| Formula | Space group | Method | Remark | Magnetic moment [μB/atom] |
|---|---|---|---|---|
| tetragonal ZrMn4Ni15 | P4/mmm | DFT (r2SCAN) | the magnetic order is undecided | 1.11 |